tetragonal MnNi5Ga4 in P4/mmm by AM05 => electronic density of states near the Fermi level (within about 0.2 eV) 0.535 states/eV per atom, DOS spin polarization near EF -10.65 %, maximum atom-resolved spin moment 3.482 μB